Calculated properties

compound	functional	smallest bond length between C of the adsorbate and Ir of the surface [Å]	smallest bond length between O of the adsorbate and Ir of the surface [Å]	maximum C-H bond length within the adsorbate [Å]	max. C-C bond length (adsorbate) [Å]	intra-adsorbate C–O bond length [Å]
CHCCCHO adsorbate on Ir(100)	rev-vdW-DF2	2.03	2.16	1.10	1.42	1.34